Simulation summary

- orthorhombic AcSnGe (Cmcm): r2SCAN density 7.72 g/cm3, energy above the lowest-energy combination of other phases 17 meV atom⁻¹, E_coh per atom 4.22 eV atom⁻¹, DOS at the Fermi level 0.55 per eV per atom
- Nb2In7C (R-3m): r2SCAN density 7.57 g/cm3, E_coh per atom 3.93 eV atom⁻¹, DOS at the Fermi level 0.33 per eV per atom
- orthorhombic YAlS3 (Ama2): r2SCAN+rVV10 density 2.78 g/cm3, energy above the lowest-energy combination of other phases 65 meV atom⁻¹, E_coh per atom 5.26 eV atom⁻¹
- SnGeF4 (P21): optB86b-vdW density 4.51 g/cm3, energy above the lowest-energy combination of other phases 5 meV atom⁻¹
- YPd2B2C (I4/mmm): PBE density 7.24 g/cm3, energy above the lowest-energy combination of other phases 69 meV atom⁻¹, E_coh per atom 5.83 eV atom⁻¹, DOS at the Fermi level 0.50 per eV per atom
- rhombohedral Ca3WO6 (R3): PBEsol density 5.05 g/cm3
- cubic Li2TlIn (F-43m): r2SCAN density 6.68 g/cm3, E_coh per atom 2.18 eV atom⁻¹, DOS at the Fermi level 0.158 per eV per atom
- rhombohedral NaSnTe2 (R-3m): PBE density 5.20 g/cm3, energy above the lowest-energy combination of other phases 24 meV atom⁻¹, E_coh per atom 2.76 eV atom⁻¹, DOS at the Fermi level 0.47 per eV per atom
- trigonal HfOF2 (P3121): r2SCAN density 5.79 g/cm3, energy above the lowest-energy combination of other phases 49 meV atom⁻¹, E_coh per atom 6.66 eV atom⁻¹
- BiSn2Te2 (R3m): r2SCAN density 7.32 g/cm3, energy above the lowest-energy combination of other phases 146 meV atom⁻¹, E_coh per atom 2.73 eV atom⁻¹, DOS at the Fermi level 0.51 per eV per atom
- Th3P4-type Th3Sb4: r2SCAN density 9.26 g/cm3, energy above the lowest-energy combination of other phases -85 meV atom⁻¹, E_coh per atom 5.09 eV atom⁻¹
- rhombohedral SrAl2O(BO3)2 (R-3c): r2SCAN density 2.73 g/cm3, energy above the lowest-energy combination of other phases 21 meV atom⁻¹, E_coh per atom 6.50 eV atom⁻¹
- Sn3SeS2 (Pnma): r2SCAN density 5.21 g/cm3, energy above the lowest-energy combination of other phases 3 meV atom⁻¹, E_coh per atom 3.51 eV atom⁻¹
- rhombohedral YHfN2 (R-3m): r2SCAN density 9.52 g/cm3, energy above the lowest-energy combination of other phases -17 meV atom⁻¹, E_coh per atom 6.99 eV atom⁻¹, DOS at the Fermi level 0.21 per eV per atom
- hexagonal RbMgCl3 (P63/mmc): r2SCAN+rVV10 density 2.79 g/cm3, energy above the lowest-energy combination of other phases 5 meV atom⁻¹, E_coh per atom 3.62 eV atom⁻¹; vs experiment: RbMgCl3 (6H, P63/mmc): density = 2.77 g/cm³ (single crystal)
- orthorhombic SbSeI (Pnma): PBE+D3 density 5.89 g/cm3; vs experiment: density = 5.8 g/cm³ (single crystal)
- tetragonal scheelite BiVO4: r2SCAN+D4 density 7.12 g/cm3, energy above the lowest-energy combination of other phases -72 meV atom⁻¹; vs experiment: BiVO4 (pucherite, Pbcn): density = 6.57 g/cm³
- hexagonal ordered Cs0.5Li1.5Bi (P63/mmc): BEEF-vdW density 4.93 g/cm3, DOS at the Fermi level 0.33 per eV per atom
- cubic CaPb3Te4 (Pm-3m): r2SCAN density 7.07 g/cm3, energy above the lowest-energy combination of other phases 5 meV atom⁻¹, E_coh per atom 3.30 eV atom⁻¹
- tetragonal CeTiO4 (I41/amd): r2SCAN+rVV10 density 5.00 g/cm3, energy above the lowest-energy combination of other phases 101 meV atom⁻¹, E_coh per atom 6.92 eV atom⁻¹
- hexagonal PrPt4B (P6/mmm): r2SCAN+rVV10 density 15.72 g/cm3, energy above the lowest-energy combination of other phases -6 meV atom⁻¹, DOS at the Fermi level 0.29 per eV per atom
- orthorhombic CuHg2S2I (Cmc21): r2SCAN+rVV10 density 7.00 g/cm3, energy above the lowest-energy combination of other phases 29 meV atom⁻¹, E_coh per atom 2.45 eV atom⁻¹; vs experiment: CuHg2S2I (orthorhombic): density = 6.89 g/cm³ (calculated from X-ray cell)
- LiMgCuBe3 (R3m): r2SCAN density 2.93 g/cm3, energy above the lowest-energy combination of other phases 82 meV atom⁻¹, E_coh per atom 3.11 eV atom⁻¹, DOS at the Fermi level 0.26 per eV per atom
- tetragonal MoTcRh2 (P4/mmm): r2SCAN density 11.69 g/cm3, energy above the lowest-energy combination of other phases 52 meV atom⁻¹, E_coh per atom 5.86 eV atom⁻¹, DOS at the Fermi level 0.64 per eV per atom
- orthorhombic KIrO3 (Cmcm): r2SCAN density 7.17 g/cm3, energy above the lowest-energy combination of other phases 23 meV atom⁻¹, E_coh per atom 4.50 eV atom⁻¹, DOS at the Fermi level 0.34 per eV per atom; vs experiment: KIrO3 (KSbO3 type, Pn-3): density = 6.5 g/cm³
- orthorhombic Rb3CoF6 (Immm): r2SCAN+U density 3.85 g/cm3
- monoclinic Hg2SbF7 (C2/m): r2SCAN+D4 density 5.99 g/cm3, energy above the lowest-energy combination of other phases 25 meV atom⁻¹
- cubic La3ThAs4 (Pm-3m): r2SCAN density 6.81 g/cm3, energy above the lowest-energy combination of other phases 13 meV atom⁻¹, E_coh per atom 5.45 eV atom⁻¹, DOS at the Fermi level 0.25 per eV per atom
- hexagonal Ba2AcAu3Si3 (P-6m2): r2SCAN+rVV10 density 8.29 g/cm3, energy above the lowest-energy combination of other phases 28 meV atom⁻¹, E_coh per atom 4.54 eV atom⁻¹, DOS at the Fermi level 0.51 per eV per atom
- α-LiMgN (F-43m): r2SCAN density 2.46 g/cm3, E_coh per atom 3.47 eV atom⁻¹; vs experiment: LiMgN (antifluorite type): density = 2.41 g/cm³
- rhombohedral PbTiSe2 (R-3m): r2SCAN density 6.80 g/cm3, energy above the lowest-energy combination of other phases 25 meV atom⁻¹, E_coh per atom 4.14 eV atom⁻¹, DOS at the Fermi level 0.44 per eV per atom
- tetragonal SrTc2P2 (I4/mmm): r2SCAN density 6.13 g/cm3, energy above the lowest-energy combination of other phases -48 meV atom⁻¹, E_coh per atom 5.06 eV atom⁻¹, DOS at the Fermi level 0.66 per eV per atom